At the r²SCAN level, CrAu3 (I4/mmm) shows a resistivity–mean free path product along the worst axis of 41.7 ×10⁻¹⁶ Ω m².
At the r²SCAN level, PdMnTi2Sb2 (No. 160) shows a resistivity–mean free path product along the worst axis of 216 ×10⁻¹⁶ Ω m².
According to r²SCAN, Al2Cu4Pa (No. 139) has a resistivity–mean free path product along the worst axis of 29.3 ×10⁻¹⁶ Ω m².
According to r²SCAN, La3RhSi2 (Pnma) has a resistivity–mean free path product along the worst axis of 151 ×10⁻¹⁶ Ω m².
At the r2SCAN+U level, CuEuO2 (No. 166) shows a resistivity–mean free path product along the worst axis of 342 ×10⁻¹⁶ Ω m² and a current spin polarisation P of 100 %.
At the r²SCAN level, La3Pd2Pt2Ge4 (Immm) shows a resistivity–mean free path product along the worst axis of 28.0 ×10⁻¹⁶ Ω m².
At the r²SCAN level, Pd6Sr2BP (No. 166) shows a resistivity–mean free path product along the worst axis of 26.1 ×10⁻¹⁶ Ω m².
According to r²SCAN, AlY2Si3 (No. 69) has a resistivity–mean free path product along the worst axis of 17.9 ×10⁻¹⁶ Ω m².